La3 Sb1 Te2 (P-3m1, #164)
functional: r2SCAN+rVV10
interband contribution to ε_2 at 3 eV: 6.4
interband contribution to ε_2 at 5 eV: 8.6

Au3 Ba2 Ge1 Sn4 (P-4m2, #115)
functional: r2SCAN meta-GGA
interband contribution to ε_2 at 0.5 eV: 88
interband contribution to ε_2 at 0.75 eV: 49
interband contribution to ε_2 at 1 eV: 27
interband contribution to ε_2 at 1.25 eV: 22
interband contribution to ε_2 at 1.5 eV: 17
interband contribution to ε_2 at 2 eV: 18

In1 Mg1 Pt4 Sc2 (P4/mmm, #123)
functional: r2SCAN meta-GGA
interband contribution to ε_2 at 0.5 eV: 92
interband contribution to ε_2 at 0.75 eV: 46
interband contribution to ε_2 at 1 eV: 32
interband contribution to ε_2 at 1.25 eV: 14
interband contribution to ε_2 at 1.5 eV: 9.7
interband contribution to ε_2 at 2 eV: 5.3

Ca2 Pt6 Si3 (P-62m, #189)
functional: r2SCAN meta-GGA
interband contribution to ε_2 at 3 eV: 14
interband contribution to ε_2 at 5 eV: 4.6